Simulation summary

Task: estimate the DD-PBE0 on HSE06 geometries result for Au incorporated on the Al sublattice (Au(Al)) in w-aluminum nitride (charge -1, spin 1/2, about C3v symmetry, nucleus: Al with 4 N at 1.84 to 1.91 Å, 3.09 Å from the atom with the most spin, mean of 3 alike) (remark: the isotropic part lacks core polarization).
Answer: ²⁷Al isotropic hyperfine coupling constant 2.57 MHz and b(²⁷Al) = (A_∥ − A_iso)/2 0.79 MHz

Q: What does r2SCAN meta-GGA give for P on O's site in cubic SrTiO3 (Pm-3m)?
A: The QTAIM charge of the P atom with the defect in the +7 charge state is 3.85 e.

Q: What does ωB97X-D3(BJ) give for gaseous MoCl(NCMe)2⁺ (quintet, rearranged, cation of: bis(acetonitrile)chloromolybdenum)?
A: The zero point energy (ZPE) is 2.596 eV.

Task: estimate the r2SCAN molecular dynamics result for one impact of a neutral 25 eV H atom on reconstructed adsorbate-free β-Si3N4(0001) (incidence angle 0° from the normal, aimed 0.1 Å from the highest Si, line passing an Si (0.6 Å below the top) at 0.10 Å and an N (at the top) at 1.66 Å, 0 K) (remark: the pseudopotentials make the closest collision's repulsion too low; one trajectory, not a mean).
Answer: maximum depth d_max of H below the topmost host atom (negative above it) -0.05 Å, closest approach d_min of the incident particle to any N atom 1.68 Å, closest approach d_min of the incident particle to any Si atom 0.69 Å, maximum E_recoil over all Si atoms of the slab 2.73 eV and maximum E_recoil over all N atoms of the slab 0.68 eV

Task: estimate the DFT-LDA result for perovskite KNbO3 ((111) film at 0% biaxial strain, space group R3m) (remark: not checked against measurements; functionals give different space groups).
Answer: strain energy E_strain relative to the zero-stress cell 0.0 meV per formula unit and avg. in-plane stress (tensile +, compressive −) 0.0 GPa

Q: What does optB86b-vdW on r2SCAN geometries give for Ag impurity in Nb4N3 (I4/mmm) (chemical potentials bounded by the elemental phases or spontaneous vacancy formation, competing compounds not considered) (remark: the same calculation in r2SCAN missed its lab check)?
A: The Q (V_Nb mechanism, equilibrium, Nb-rich, from the most stable site) is 5.20 eV and the N-rich equilibrium activation enthalpy of diffusion via V_Nb, with its most stable site as the zero of energy is 3.19 eV.

Q: What does HSE06 on r2SCAN geometries give for an O atom (bonded to 3 Ga at 1.82 to 2.31 Å) in amorphous In-Ga oxide (In:Ga = 1:2) (defect-free, quenched sample 3) (remark: such values missed their lab check; a learned potential made the glass)?
A: The ¹⁷O quadrupole coupling C_Q (eQV_zz/h) is 5.34 MHz.

Q: What does r2SCAN meta-GGA give for interstitial O in amorphous In-Ga-Zn oxide (In:Ga:Zn = 10:1:1) (at a site where it rests at charge 0 as a peroxide ion, with O bonded to In at 2.17 Å, In at 2.21 Å, and O bonded to In at 2.16 Å, In at 2.24 Å, Fermi level at the conduction band minimum, against ½O2) (remark: a learned potential made the glass; not checked against measurements, and a related check on crystals missed; one site in one model; includes a lasting rearrangement of the glass)?
A: The E_f (q = 0) is 0.34 eV.

Q: What does harmonic transition-state theory on optB88-vdW//rev-vdW-DF2 give for the reaction MoCp2* → Mo(Cp)* + (Cp)* on Mo(111) (remark: the same calculation in rev-vdW-DF2 missed its lab check on barriers; an adsorbate's ring lies on the surface, and has nearly left its metal)?
A: The log₁₀ of the forward rate constant k_f (s⁻¹) at 200 °C is 8.0, the log₁₀ of the forward rate constant k_f (s⁻¹) at 300 °C is 8.8 and the log₁₀ of the forward rate constant k_f (s⁻¹) at 400 °C is 9.5.

Q: What does RPBE-D3//r2SCAN+rVV10 give for InMe3 adsorbed on α-cristobalite SiO2(101) with 4.9 Si-H per nm² (coverage 0.61 per nm², intact) (remark: not checked against measurements)?
A: The adsorption energy (negative if bound) is -0.46 eV.

Q: What does r2SCAN+rVV10 give for the band of the rock of CH3 bonded to Ga (2 modes per cell) at the reacting site after the step O-GaMe2* + H2O → O-GaMe(OH)* + CH4 (earlier: GaMe3 binds at O-H and loses Me as CH4) on a-InGaZnO4 with 6.9 surface OH sites per nm² (in-plane cell area of 1.2 nm²) (remark: not checked against measurements; one small patch, and a learned potential made the glass; the product may have lower forms)?
A: The infrared band strength per cell for out-of-plane polarisation is 9.7 km/mol.

Task: estimate the r2SCAN molecular dynamics result for a knocked-on indium atom in indium phosphide (F-43m) (struck atom coordinated to 4 P, 144 atoms per cell, 0 K, momentum transfer along [0.27 -0.77 1], 48° off the direction to a bonded atom, In lying 4.0 Å downrange at a lateral offset of 1.0 Å).
Answer: max. PKA displacement (E_PKA = 6.91 eV) 2.38 Å, max. PKA displacement (E_PKA = 8.29 eV) 2.61 Å, max. PKA displacement (E_PKA = 9.95 eV) 2.86 Å, max. PKA displacement (E_PKA = 11.9 eV) 3.19 Å, max. PKA displacement (E_PKA = 14.3 eV) 3.81 Å and max. PKA displacement (E_PKA = 15.7 eV) 5.28 Å

Task: estimate the HISS result for the N-O pair (N(Ge)–O(i)) in diamond-cubic germanium (total magnetic moment 0 μB for q = +1 and 1 μB for q = 0) (remark: such values missed their lab check).
Answer: vertical luminescence energy for conduction-band electron capture, initial defect charge +1 0.39 eV and vertical photoionization energy for hole emission from charge state +1 0.67 eV

Task: estimate the DD-RSH-CAM result for Ag on Zn's site in MgZnSe2 (P-4m2) (an ordered alloy).
Answer: minimum Ag–Se interatomic distance in charge state +2 2.46 Å, Δr(Ag) from the lattice site, q = +2 1.02 Å, minimum Ag–Se interatomic distance in charge state +1 2.53 Å, Δr(Ag) from the lattice site, q = +1 0.13 Å, minimum Ag–Se interatomic distance in charge state 0 2.60 Å and Δr(Ag) from the lattice site, q = 0 0.03 Å

Task: estimate the r2SCAN meta-GGA result for Mo substituting for Ni at the Σ3 (111)[1-10] symmetric tilt grain boundary in CsCl-type NiAl (1.76 solute atoms per nm²).
Answer: minimum Mo–Al separation 2.55 Å, minimum Mo–Ni separation 2.77 Å, Bader-analysis charge state of the molybdenum solute (negative = electrons gained) -2.24 e and change in grain boundary normal expansion with respect to the clean boundary 0.06 Å

Q: What does PBEsol on HSE06 geometries give for vanadium incorporated on the Si sublattice next to F in an interstitial position in 4H-silicon carbide (P63mc) (4H polytype, charge +1, spin 1/2, on the quasi-cubic site of Si, about C1 symmetry, nucleus: Si with 4 C at 1.82 to 1.97 Å and 1 V at 2.57 Å, 2.57 Å from the atom with the most spin)?
A: The net spin within the atom's Voronoi cell is 0.024 electrons.

Task: estimate the r2SCAN meta-GGA result for Sn in an interstitial position (Sn(i)) in hexagonal germanium dioxide (most stable configuration on the diffusion path) (remark: not checked against measurements).
Answer: lowest of the three principal elastic dipole components, charge +2, Fermi level pinned to the VBM (positive = lattice dilation) 1.6 eV, intermediate principal value of the elastic dipole tensor (positive = expansive) for charge state +2, Fermi level at the VBM 5.4 eV and largest principal value of the elastic dipole tensor in charge state +2 with the Fermi level at the VBM (positive for lattice expansion) 13.2 eV

Q: What does r2SCAN+rVV10//rev-vdW-DF2 give for Ir(hfac)(CO)2* → Ir(CF3C(O)CC(CF3)O)(CO)2* + H* on Ir(111) with 23.0 B atoms nm⁻² preadsorbed (1.61 nm² cell, hfac: hexafluoroacetylacetonate) (remark: the same calculation in rev-vdW-DF2 missed its lab check on clean surfaces' barriers; the surface itself rearranges; the layer rearranges into a higher form than its reference, and a lower one may exist; the layer has a lower arrangement that the search missed; the search may have missed a lower arrangement of the layer)?
A: The activation barrier relative to the adsorbed reactant is 2.17 eV.

Q: What does HSE06 on r2SCAN+rVV10 geometries give for AcBbA BcCaB-stacked bilayer In2S3 (α-In2Se3 structure) with the tetrahedral sides facing each other (biaxially strained by -2%, stacking written from the bottom layer up, anion sites capitalized) (remark: not checked against measurements; a layer's own planes slip at some shifts, so it may keep its form only by symmetry)?
A: The atom-averaged electrostatic potential of the upper layer minus that of the lower layer is 10.0 mV.

Q: What does optB88-vdW//rev-vdW-DF2 give for the reaction HfCpCl3* → HfCl3* + (Cp)* on Hf/N-terminated HfN(100) (remark: the same calculation in rev-vdW-DF2 missed its lab check; DFT didn't follow the whole path)?
A: The activation barrier relative to the adsorbed reactant is 0.73 eV and the TS energy vs. gas-phase reactant is -2.94 eV.

Q: What does r2SCAN+rVV10 give for a bilayer of MoSSe (S-Mo-Se from the bottom) on MoSSe (Se-Mo-S from the bottom) with its upper layer shifted 5/12 of the cell's long diagonal from AbA AbA stacking (at +2% biaxial strain, sites lettered from the bottom, anions in capitals, AbA BcB is at 1/3) (remark: not checked against measurements)?
A: The relative stacking energy (AbA BcB set to zero) is 9.70 meV per unit cell, the van der Waals gap (distance between facing atomic planes) is 3.098 Å and the electrostatic potential step Δφ across the slab (vacuum above minus below) is -45.6 mV.

Task: estimate the rev-vdW-DF2 result for the reaction CH2NH2* → CHNH2* + H* on Si/Ti-terminated Ti5Si3(0001) (remark: the program warned about an electronic state; the barrier may be too low, as DFT didn't follow the whole path).
Answer: breaking C-H bond distance at the TS 1.96 Å, magnitude of the imaginary frequency at the transition state in the rigid-slab approximation 462 cm⁻¹, net Bader charge of the adsorbate at the transition state -1.09 e and zero-point energy contribution to the forward activation barrier -0.18 eV

Q: What does LAK with a full core hole on r2SCAN geometries give for an O atom (neighbours Ga at 1.97 Å (which has 4 O), Ga at 1.99 Å (4 O), Zn at 2.11 Å (4 O), In at 2.30 Å (6 O); 2.21 Å from the defect) at an O vacancy (charge +2; the missing O was bonded to 1 In, 1 Ga and 1 Zn; nearest metals Ga at 2.1 Å, Zn at 2.1 Å, In at 2.3 Å, In at 3.7 Å and In at 3.8 Å) in amorphous In-Ga-Zn oxide (In:Ga:Zn = 2:1:1) (1 eV broadening, energy scale calibrated to ZnO's measured peak) (remark: such values missed their lab check; a learned potential made the glass)?
A: The O K-edge onset energy (σ = 0.25 Mb) is 531.98 eV, the O K-edge XAS centroid (528–548 eV) is 538.42 eV, the location of the 1st of 3 maxima in the O K-edge absorption cross-section is 534.3 eV, the energy of the 2nd of 3 peaks in the O K-edge XANES is 538.4 eV and the oxygen K-edge NEXAFS peak position (3rd peak out of 3) is 543.7 eV.

Q: What does r2SCAN meta-GGA give for the B-Be pair (B(Ga)–Be(i)) in hexagonal gallium nitride (charge +2, Cs symmetry, local vibrational mode: the 11th highest of 13, in a phonon gap)?
A: The tilt of the defect B atom's oscillation direction away from the c-axis is 85 degrees.